DFT results

- Ga3 Hf2 Nb3 Ti3 Zr1 in Cmm2: PBEsol bulk modulus B 130 GPa
- Ca3 Ir6 Lu2 Y1 in Cmmm: PBEsol bulk modulus B 116 GPa
- Cs1 Li2 Sb1 in R-3m: PBEsol bulk modulus B 17 GPa
- TaNiSi in P-62m: PBEsol bulk modulus B 229 GPa
- Ir2 Ni1 Zr1 in P4/mmm: PET-OMat-S (machine-learned potential) bulk modulus B 238 GPa
- MgLaPd2Ge in I-4m2: MACE-MPA-0 (machine-learned potential) bulk modulus B 75 GPa
- Ag1 In3 P2 Te2 in P-4m2: PET-MAD-S 1.6 (machine-learned potential) bulk modulus B 52 GPa
- As1 Ni1 Sb1 in P2_1/c: PBEsol bulk modulus B 114 GPa
- Lu2 Mg1 O6 Ti1 in R-3: PET-OMAD-S (machine-learned potential) bulk modulus B 128 GPa
- Ba6 In2 N1 O1 in Fm-3m: PBEsol bulk modulus B 36 GPa
- CsBe4As3 in P4/mmm: PET-OMAD-S (machine-learned potential) bulk modulus B 50 GPa
- K2PdS3 in C2/m: SevenNet-l3i5 (machine-learned potential) bulk modulus B 42 GPa
- Ag1 As1 In2 Te2 in I-4m2: PBEsol bulk modulus B 48 GPa
- La2 Pt1 Si2 Zn1 in P-6m2: PET-OMAD-S (machine-learned potential) bulk modulus B 83 GPa
- cubic CaF2: PBEsol bulk modulus B 88 GPa; vs measured: bulk modulus = 82.71 GPa (single crystal)
- H3 Li1 Zn1 in R-3c: HISS bulk modulus B 27 GPa
- Ge1 La4 S2 Si1 in I-4m2: PET-OMat-S (machine-learned potential) bulk modulus B 64 GPa
- Br6 Na1 Pb1 Tl1 in P312: HSE06 bulk modulus B 14 GPa
- Au1 Ga1 Te2 in P1: r²SCAN (remark: doubtful: it relaxed to a cell whose proportions differ from the given one's by over 8%) bulk modulus B 16 GPa
- Ag5 Ge1 in C2/m: PBEsol bulk modulus B 112 GPa
- Ir1 Ru2 Si3 in P4/mmm: PBEsol bulk modulus B 274 GPa
- Cd1 Ga4 Sb4 Te1 in R3m: PET-OMAD-S (machine-learned potential) bulk modulus B 46 GPa
- Cl1 F1 H4 Mg2 Rb2 in I4/mmm: PBEsol+D3(BJ)-ATM bulk modulus B 43 GPa
- La1 N2 O1 Ta1 in Pmc2_1: PBEsol bulk modulus B 185 GPa
- Al4 Hf1 Sc1 in F-43m: PET-OMat-S (machine-learned potential) bulk modulus B 104 GPa
- Ni1 O6 S1 Sr1 in P312: LDA bulk modulus B 142 GPa
- Al1 In3 Mg2 Y6 in I4mm: PET-MAD-S 1.6 (machine-learned potential) bulk modulus B 53 GPa
- Ag2 In2 Mg1 Sr1 in P-3m1: PBEsol bulk modulus B 50 GPa
- Sn5Ge2Si3 in Imm2: MACE-MPA-0 (machine-learned potential) bulk modulus B 55 GPa
- In1 Ni2 Sn1 in P4/mmm: HSE06 bulk modulus B 130 GPa
- RbO3 in P21: MACE-MPA-0 (machine-learned potential) (remark: doubtful: it relaxed to a cell whose proportions differ from the given one's by over 8%) bulk modulus B 19 GPa
- Au7 Fe1 in Fm-3m: PBEsol (remark: not the ground state) bulk modulus B 170 GPa